First-principles data

With r2SCAN on HSE06 geometries, we obtain for Cl on C's site next to P on Si's site in 4H-SiC (space group P63mc) (4H polytype, charge -1, spin 1/2, on the hexagonal site of C and the quasi-cubic site of Si, about C1 symmetry, nucleus: Si with 4 C at 1.88 to 1.89 Å, 2.68 Å from the atom with the most spin) a local spin population from Voronoi analysis of 0.057 electrons.
Calculations on a Zn atom (bonded to 4 O; 3.00 Å from the defect) at interstitial H (charge +1; as a hydroxyl; nearest metals Zn at 2.4 Å, Zn at 2.5 Å, Zn at 2.6 Å, In at 2.7 Å and Zn at 3.0 Å) in amorphous indium zinc oxide with an atomic In:Zn ratio of 1:2 with r²SCAN (remark: not checked against measurements; a learned potential made the glass; without the cell's charged background, about 0.2 eV higher per unit of positive charge; with the core hole its sign may differ) yield an initial-state Zn 1s core-level shift (CLS) from the mean Zn binding energy in the defect-free film of 0.01 eV and an initial-state zinc 1s core-electron binding energy minus that of the same atom without the defect of -0.17 eV.
With r²SCAN, we obtain for the La_Hf–C_O center in monoclinic hafnia (space group No. 14) (charge 0, at a 4-fold site of O, C1 symmetry, local vibrational mode: the highest of 2, mainly a stretch of O-C) (remark: its lab check passed, but had no case like this) a harmonic vibrational frequency of 1020 cm-1, a harmonic vibrational wavenumber after ¹²C → ¹³C isotopic substitution of the defect's C of 997 cm-1 and a harmonic vibrational frequency with ¹⁸O substituted for ¹⁶O at an O site 1.41 Å from the defect C atom of 996 cm-1.
With r²SCAN, we obtain for the Sn_Ga–F_N center in α-gallium nitride (charge +1, C1 but nearly Cs symmetry, atom: the defect's F, with 3 Ga as neighbours) a largest wavenumber from the one-atom partial Hessian (rest of the lattice frozen) of 339 cm-1, a middle principal Einstein frequency of the atom with the rest of the lattice held fixed of 303 cm-1 and a single-atom vibrational frequency in the softest direction with all other atoms frozen of 291 cm-1.
Calculations on BH₂OC(CF₃)(CHC(CF₃)(O))* → BHOC(CF₃)(CHC(CF₃)(O))* + H* on Ir(111) with rev-vdW-DF2 (remark: this method missed its lab check; the path may not begin at the reactant's pose; no saddle was found on the path) yield a top of the proposed energy profile, with the gas-phase reactant as the zero of energy of -2.24 eV.
With DD-PBE0 on HSE06 geometries, we obtain for the V_In–N_P center in zinc-blende indium phosphide (space group No. 216) (charge -2, spin 1/2, about Cs symmetry, nucleus: P with 3 In at 2.52 to 2.53 Å, 3.99 Å from the atom with the most spin, mean of 2 alike) a local spin population from Voronoi analysis of 0.028 electrons.
With r²SCAN, we obtain for vacancy-assisted gallium migration in cubic nickel disilicide (NiSi₂) (space group No. 225) (on the Si sublattice, in a pair with one Si vacancy) (remark: not checked against measurements) an E_b(solute–vacancy), with E_b > 0 for attraction of -0.06 eV.
Calculations on a vertical heterostructure of one PtSe₂ monolayer on one polar α-In₂Se₃-type Al₂Se₃ monolayer (1×1 cell on a 1×1 polar layer, mismatch taken up by the polar layer, as its dipole flips from pointing away from PtSe₂ to pointing at it) with rev-vdW-DF2 (remark: not checked against measurements) yield a change in the vacuum-to-vacuum electrostatic potential difference, Δ(φ_above − φ_below) of 3.521 V and a change in the average electrostatic potential at the PtSe₂ atoms relative to that at the polar-layer atoms of 1.755 V.